DFT results

formula & space group & functional & result \\
\hline
C$_{6}$H$_{4}$CaN$_{2}$O$_{5}$ & P2$_{1}$/c & r²SCAN+rVV10 & m$_{e}$* (DOS) 2.6 m0; conduction-band effective DOS at room temperature 1.1e+20 cm⁻³; spacing of the two lowest CBs 0.00 eV; hole effective mass 7.1 m0; density-of-states mass m$_{d}$* for holes 6.5 m0; effective density of states in the valence band at room temperature 4.1e+20 cm⁻³ \\
C13H10Br2N2O & P21212 & r²SCAN+rVV10 shifted to the HSE06 gap & photon energy hν at the 1 per micron onset of direct absorption 4.70 eV; theoretical onset–gap separation (E$_{onset}$ − E$_{gap}$) 0.18 eV; photon energy hν at the 10 per micron onset of direct absorption 4.74 eV; optical absorption coefficient for vertical transitions at a wavelength of 589 nm 0.00 per μm; theoretical maximum power conversion efficiency of a 0.5 μm thick solar cell from direct absorption 0.0 % \\
Ca5Y3S8 & R-3m & r²SCAN & modulus of elasticity in shear 50.5 GPa; elastic modulus 123 GPa; Poisson's ratio 0.22; crystallographic density D$_{x}$ 3.40 g/cm³; modulus of hydrostatic compression 74.2 GPa; universal elastic anisotropy index 0.61 \\
Ba$_{3}$NiRu$_{2}$O$_{9}$ & P6$_{3}$/mmc & r²SCAN+U & splitting between the top valence band and the next same-spin band 0.00 eV \\
SnCl$_{4}$·2H$_{2}$O & Pbcn & r²SCAN+rVV10 shifted to the HSE06 gap & photon energy hν at the 1 per micron onset of direct absorption 4.63 eV; theoretical onset–gap separation (E$_{onset}$ − E$_{gap}$) 0.35 eV; photon energy hν at the 10 per micron onset of direct absorption 5.26 eV; optical absorption coefficient for vertical transitions at a wavelength of 589 nm 0.00 per μm; theoretical maximum power conversion efficiency of a 0.5 μm thick solar cell from direct absorption 0.0 % \\
C9H13N3O & P-1 & r²SCAN+rVV10 & E above hull 167 meV per atom; atomization energy per atom 4.65 eV atom⁻¹; crystallographic density D$_{x}$ 1.35 g/cm³ \\
AgNiPd$_{2}$O$_{6}$ & C2/m & r²SCAN+U & electric field gradient V$_{zz}$ at Ag -6.35 ×10²¹ V/m²; asymmetry parameter of the electric field gradient at Ag 0.43; electric field gradient V$_{zz}$ at Ni -3.20 ×10²¹ V/m²; asymmetry parameter of the electric field gradient at Ni 0.31; Ni NQCC (absolute value) 12.5 MHz; highest-frequency Ni NQR line 6.37 MHz \\
SbSe2 & R-3m & r²SCAN+rVV10 & modulus of elasticity in shear 13.4 GPa; elastic modulus 35.4 GPa; Poisson's ratio 0.32; crystallographic density D$_{x}$ 5.80 g/cm³; modulus of hydrostatic compression 27.0 GPa; universal elastic anisotropy index 2.3 \\